When LiMo2O4 (P2/m) is calculated with r²SCAN+U, the density is 5.20 g/cm^3 and the decomposition energy ΔEd (compound minus competing phases) is 120 meV atom⁻¹.
Experimentally, TiOF (rutile, P42/mnm) has a density of 4.22 g/cm³ (X-ray density, X-ray cell). We ran r²SCAN+rVV10 on monoclinic TiOF (#11) and found that its density is 4.07 g/cm^3, its decomposition energy ΔEd (compound minus competing phases) is 94 meV atom⁻¹ and its crystal binding energy relative to isolated atoms is 6.22 eV atom⁻¹.